Simulation summary

chalcopyrite AgGaSe2 [I-42d], Fe substituting for Ga, 10% Fe by r2SCAN meta-GGA => net μ_spin per cell 5 Bohr magnetons, largest atomic spin magnetic moment 3.673 Bohr magnetons
AgCa2O6Ru [R3, No. 146], Sr replacing Ca (SrCa) (site 1 of 2), 1 in every 14 substituted by DFT (PBEsol) => net μ_spin per cell 7 Bohr magnetons, largest atomic spin magnetic moment 0.784 Bohr magnetons
AuGaSe2 [P42/m, No. 84], I replacing Se (ISe), 1 in every 16 substituted by rev-vdW-DF2 (remark: doubtful: the moment doesn't fit the electron count, so bands are partly filled on this k-mesh) => net μ_spin per cell 0.751 Bohr magnetons, largest atomic spin magnetic moment 0.108 Bohr magnetons
MgY2SiO6 [R-3], neutral Si vacancy, 40-atom cell by TASK => net μ_spin per cell 4 Bohr magnetons, largest atomic spin magnetic moment 0.505 Bohr magnetons
CdCu2S4Si [Pmn21, No. 31], Sb replacing Cd (SbCd), 1 in every 4 substituted by DFT (PBEsol) => net μ_spin per cell 1 Bohr magnetons, largest atomic spin magnetic moment 0.252 Bohr magnetons
Heusler Co2MnSi [Fm-3m, No. 225], As replacing Si (AsSi), 1 in every 8 substituted by DFT-LDA (remark: doubtful: the smearing may have much effect on the result) => net μ_spin per cell 40.19 Bohr magnetons
GeMgP2 [I-42d, No. 122], Ni replacing Ge (NiGe), 1 in every 8 substituted by DFT (PBEsol) (remark: doubtful) => net μ_spin per cell 0.182 Bohr magnetons, largest atomic spin magnetic moment 0.049 Bohr magnetons
2H-AlCuO2, P replacing Cu (PCu), 1 in every 8 substituted by r2SCAN+D3(BJ)-ATM (remark: doubtful: the moment doesn't fit the electron count, so bands are partly filled on this k-mesh) => net μ_spin per cell 0.875 Bohr magnetons, largest atomic spin magnetic moment 0.174 Bohr magnetons
Cs2O3Te [P3, No. 143], Sb replacing Te (SbTe), 1 in every 6 substituted by DFT (PBEsol) => net μ_spin per cell 1 Bohr magnetons, largest atomic spin magnetic moment 0.182 Bohr magnetons
CsYIn2Br6 [R3], neutral In vacancy (site 2 of 2), 30-atom cell by DFT (PBEsol) => net μ_spin per cell 1 Bohr magnetons, largest atomic spin magnetic moment 0.334 Bohr magnetons
Cs3MoO3F3 [R3], Ta substituting for Mo, 1 in 4 by r2SCAN meta-GGA => net μ_spin per cell 1 Bohr magnetons, largest atomic spin magnetic moment 0.333 Bohr magnetons
LiO7P2Ti [P21, No. 4], Si replacing P (SiP) (site 2 of 2), 1 in every 8 substituted by DFT (PBEsol) (remark: doubtful: the cell isn't fully relaxed) => net μ_spin per cell 3 Bohr magnetons, largest atomic spin magnetic moment 0.617 Bohr magnetons